First-principles data

Within TM, InHgPS [R3m, No. 160] is found to have a calculated smallest direct gap of 0.290 eV.
Ca5Sr3As4 [C2, No. 5] (+2.25% shear strain between [010] and [001]) was studied in DFT (PBEsol), where its lowest optical phonon at the zone centre (negative if imaginary) equals 30.26 cm⁻¹.
Within PET-MAD-S 1.6 (machine-learned potential), Ca2Zn2In [Immm] (remark: without LO-TO splitting) is found to have a highest zone-center phonon of 195 cm⁻¹.
Within r2SCAN meta-GGA, Zn3LaAg2 [P6/mmm, No. 191] is found to have a resistivity times mean free path, ρλ (along c) of 13.39 10⁻¹⁶ Ω m².
Within HSE06 hybrid DFT, In2NiCo [P4/mmm, No. 123] (remark: doubtful: the cell isn't fully relaxed) is found to have a magnetic moment of 0.46 μB per atom.
Cs2Li2ThO4 [C2/m] was studied in r2SCAN meta-GGA, where its mean distance from the Cs site to its 6 nearest neighbours equals 3.134 Å.
Within PET-MAD-S 1.6+D3(BJ) (machine-learned potential), Ba4Cl3FAt4 [I-42m, No. 121] is found to have a shear modulus (Hill average) of 8.44 GPa, a Young's modulus (Hill average) of 22.57 GPa, an elastic constant C11 of 37.44 GPa, an elastic constant C12 of 11.29 GPa, an elastic constant C13 of 20.13 GPa and an elastic constant C33 of 31.18 GPa.
Within optB88-vdW, BiCuSr [P63/mmc, No. 194] is found to have a lowest optical phonon at the zone centre (negative if imaginary) of 21.50 cm⁻¹.
Na2Fe2OS2 [I4/mmm] was studied in r2SCAN meta-GGA, where its largest spin moment on one atom equals 3.424 μB.
Sc2InSe [R-3m] was studied in MS-PBEl, where its density of states within about 0.2 eV of the Fermi level equals 0.526 states/eV per atom and its mean Fermi velocity equals 4.158 10⁵ m/s.
In3As2Sb [Cmc21, No. 36] was studied in DFT (PBEsol), where its volume equals 30.2 Å³ per atom.
Rh3Zn [P4/mmm] was studied in r2SCAN meta-GGA, where its phonon-limited resistivity at 300 K equals 11.7 μΩ cm.
CuPd2Mn [Fm-3m, No. 225] was studied in r2SCAN meta-GGA, where its lowest optical phonon at the zone centre (negative if imaginary) equals 152.0 cm⁻¹.
Within MACE-MPA-0 (machine-learned potential), NaGeNO [Pmmn, No. 59] is found to have a bulk modulus of 96 GPa.
Within DFT (PBEsol), Sn3WS5Se3 [Pm, No. 6] (remark: doubtful: it includes the strain energy of another functional's geometry) is found to have a formation energy of -0.34 eV per atom.
RbScO2 [R-3m, No. 166] was studied in mTASK, where its calculated smallest direct gap equals 4.722 eV.
Ru2VSi [Fm-3m, No. 225] (at 5 GPa) was studied in LAK (remark: not the ground state), where its volume equals 13.0 Å³ per atom.
YSi2 [Fddd, No. 70] was studied in r2SCAN meta-GGA, where its density of states within about 0.4 eV of the Fermi level equals 0.413 states/eV per atom.
Within PET-MAD-S 1.6 (machine-learned potential), Zr2AgIn [Pmm2] (remark: without LO-TO splitting) is found to have a highest zone-center phonon of 202 cm⁻¹.
Within GFN1-xTB (tight binding), wurtzite InP [P63mc] (+3% shear strain between [11-20] and [0001]) is found to have an energy relative to the unstrained cell of 1.520 meV/atom and a shear stress of 0.606 GPa.
Li3SO4F [P-43m, No. 215] was studied in r2SCAN meta-GGA (remark: doubtful), where its hole mass (harmonic mean over directions) equals 5.449 m_e.
C5Sn3 [R3m] was studied in N12, where its density of states within about 0.2 eV of the Fermi level equals 0.141 states/eV per atom.
Within DFT (PBEsol), Ir3Ru [I4/mmm, No. 139] is found to have a density of states within about 0.2 eV of the Fermi level of 0.917 states/eV per atom, a mean Fermi velocity of 6.633 10⁵ m/s, a Drude plasma energy (mean over directions) of 10.05 eV, a Drude plasma energy (in the basal plane) of 10.10 eV, a Drude plasma energy (along c) of 9.929 eV and a resistivity times mean free path, ρλ (mean over directions) of 3.930 10⁻¹⁶ Ω m².
Within optB86b-vdW, Zn2Cd2Be3Se7 [R3m, No. 160] is found to have a calculated smallest direct gap of 1.096 eV.